First-principles data

Within r2SCAN, In2Se in Pnnm, no. 58 (pressurized to 2 GPa) is found to have an average volume per atom of 26.9 Å³ per atom.
Within PBEsol+DMFT, CrIr4Rh2Pd in P-4m2 is found to have a largest paramagnetic-state d-shell local moment at long times of 0.576 μB, a maximum equal-time d-shell moment of 2.119 μB and a mass enhancement m*/m of 1.186.
CsO2Cl in Cmcm, no. 63 was studied in GLLB-SC, where its calculated energy gap equals 5.04 eV.
CH7N7O4 in Pc, no. 7 was studied in r²SCAN0, where its calculated min. direct gap equals 4.761 eV.
Within SCAN+rVV10, Mo3CrN4 in R-3m, no. 166 is found to have a calculated energy gap of 0.00 eV.
Within r2SCAN, Cr3Cu in Cmmm, no. 65 is found to have a ΔHf of 0.36 eV/atom.
Within HSE06, TaMoO5 in P4/nmm (remark: doubtful: a missing or small moment may come from starting with too little spin, or none) is found to have a calculated energy gap of 0.00 eV.
TiW2Ga3 in Cmmm, no. 65 was studied in PBEsol (remark: without LO-TO splitting), where its highest Γ-point phonon frequency equals 294 1/cm.
PbGe3Te4 in Pm, no. 6 was studied in MACE-MPA-0 (machine-learned potential), where its average volume per atom equals 31.0 Å³ per atom.
Within rev-vdW-DF2, H8TiAs2F6 in P-3m1, no. 164 is found to have an average volume per atom of 11.4 Å³ per atom.
Within PBEsol, PbMgSe2 in P4/mmm, no. 123 is found to have a softest optical mode frequency at q = 0 (negative if unstable) of 46.27 1/cm.
Within SevenNet-0 (machine-learned potential), LiPt2 in Fd-3m, no. 227 (remark: without LO-TO splitting) is found to have a highest Γ-point phonon frequency of 238 1/cm.
CO2 in R-3m (at 0.5 GPa) was studied in rVV10, where its median photon energy of the optical transitions equals 8.989 eV.
Rb2LiNiF6 in Fm-3m, no. 225 (spin-polarized, FM) was studied in AM05, where its density of states within about 0.4 eV of the Fermi energy equals 0.316 states/eV per atom, its spin polarization near the Fermi level equals 67.04 % and its max. atomic spin moment ms equals 0.779 μB.
Within HSE06, Cs2CaMn2Te4 in C2/m, no. 12 (ε_biax = +2.4% in the (010) plane) is found to have a calculated energy gap of 2.77 eV.
Ba2SrI6 in P-62m was studied in DD-RSH-CAM, where its calculated energy gap equals 4.46 eV.